Calculated properties

* tetragonal AsCuSiZr (#129), (100) surface, 3.6 Å thin film: PBE mean density of states in a window of roughly ±0.2 eV centred on EF 0.645 states/eV per atom
* NiRu, film with its surfaces parallel to the (110) planes, ~9 Å slab cut parallel to the {100} planes of the cubic parent structure: PW91 mean density of states in a window of roughly ±0.2 eV centred on EF 1.645 states/eV per atom
* AuGa2 (Fm-3m), (110) surface, 6.6 Å film: PBE+D3 (remark: doubtful) mean density of states in a window of roughly ±0.2 eV centred on EF 0.375 states/eV per atom
* trigonal CHfMoN (#156), (112̄0) surface, 4.5 Å thin film: r²SCAN mean density of states in a window of roughly ±0.2 eV centred on EF 0.672 states/eV per atom
* hexagonal In₃Sr (#194), (0001) surface, 5.0 Å thin film: PBE (remark: doubtful) mean density of states in a window of roughly ±0.2 eV centred on EF 0.652 states/eV per atom
* orthorhombic tungsten diphosphide, (010) surface, 11.1 Å thin film: revPBE mean density of states in a window of roughly ±0.2 eV centred on EF 0.362 states/eV per atom
* TiSSe (P3m1), sheet, 1 layer: LDA mean density of states in a window of roughly ±0.2 eV centred on EF 0.276 states/eV per atom
* hexagonal palladium monoselenide (PdSe) (#194), (112̄0) surface, 3.8 Å thin film: r²SCAN mean density of states in a window of roughly ±0.2 eV centred on EF 0.897 states/eV per atom
* HfNb2 (P-3m1): PBEsol mean density of states in a window of roughly ±0.2 eV centred on EF 1.522 states/eV per atom, single-crystal elastic constant C11 176.4 GPa, single-crystal elastic constant C12 155.7 GPa, single-crystal elastic constant C13 126.4 GPa, single-crystal elastic constant C33 192.4 GPa, single-crystal elastic constant C44 21.08 GPa
* Heusler AlMn₂V, (110) surface, 4.1 Å thin film: r²SCAN (remark: doubtful) mean density of states in a window of roughly ±0.2 eV centred on EF 0.549 states/eV per atom, spin polarization P close to the Fermi level -36.23 %, maximum atom-resolved spin moment 3.020 μ_B
* cubic BaO₆PbS (#216), (110) surface, 5.9 Å thin film: r²SCAN (remark: doubtful: the cells may differ in a second way, such as a distortion that only some of them made, so their differences needn't come from the stated change) mean density of states in a window of roughly ±0.2 eV centred on EF 1.349 states/eV per atom
* nickel (Ni), film with its surfaces parallel to the (001) planes, t ≈ 9 Å, outermost Ni atoms replaced with Pd: PBEsol mean density of states in a window of roughly ±0.2 eV centred on EF 1.512 states/eV per atom, spin polarization P close to the Fermi level -64.16 %, maximum atom-resolved spin moment 0.796 μ_B
* bcc Fe (Im-3m): PBE mean density of states in a window of roughly ±0.2 eV centred on EF 0.968 states/eV per atom, average Fermi velocity 3.954 10⁵ m/s, spin polarization P close to the Fermi level 45.98 %, maximum atom-resolved spin moment 2.191 μ_B [expt.: ordered moment = 2.2 μB (bcc, for Fe, 0 K, neutron diffraction)]
* elemental antimony (Sb), film with its surfaces parallel to the (0001) planes, thickness: approx. 7 Å: PBEsol (remark: doubtful) mean density of states in a window of roughly ±0.2 eV centred on EF 0.089 states/eV per atom
* HfCoSi, (110) film, about 8 Å thick (on the ordered crystal's own axes): r²SCAN+rVV10 mean density of states in a window of roughly ±0.2 eV centred on EF 0.667 states/eV per atom, maximum atom-resolved spin moment 0.002 μ_B
* trigonal Ag₂CuIn (#156), (112̄0) surface, 6.0 Å thin film: PBE (remark: doubtful) mean density of states in a window of roughly ±0.2 eV centred on EF 0.404 states/eV per atom